Simulation summary

| compound | space group | system | functional | remark | result |
|---|---|---|---|---|---|
| (100) Hf<sub>2</sub>Ge surface | I4/mcm, #140 | outermost layer Hf, subsurface Ge | DFT (r2SCAN) | - | electron work function 3.01 eV |
| Y<sub>2</sub>CaO<sub>4</sub> | Cmcm, #63 | Li atom occupying a Ca lattice site | DD-RSH-CAM | further charges may be stable | charge-state transition level (1-/1+) referenced to the VBM 1.71 eV; charge-state transition level (1-/1+) under the CBM 4.47 eV |